MgZr2Zn3 (P4/mmm, #123) by r2SCAN -> imaginary part of the dielectric constant due to interband transitions at 0.5 eV 58, imaginary part of the dielectric constant due to interband transitions at 0.75 eV 44, imaginary part of the dielectric constant due to interband transitions at 1 eV 33, imaginary part of the dielectric constant due to interband transitions at 1.25 eV 24, imaginary part of the dielectric constant due to interband transitions at 1.5 eV 19, imaginary part of the dielectric constant due to interband transitions at 2 eV 17
LiLaSb2 (P4/nmm) by r2SCAN+rVV10 -> heat of formation -1.06 eV/atom